First-principles data

Crystal & Case & Theory & Remark & a$_{iso}$(¹¹B) [MHz] & ¹¹B anisotropic hyperfine constant b (A∥ = a + 2b) [MHz] \\
\hline
c-boron nitride & $\mathrm{H_{i}}$-$\mathrm{V_{B}}$ associate, charge 0, spin 1, about C3v symmetry, nucleus: B with 4 N at 1.56 Å, 2.89 Å from the atom with the most spin, mean of 3 alike & hybrid DFT (HSE06) & in a test radical the isotropic part was over 25% off the all-electron value & -1.15 & 0.37 \\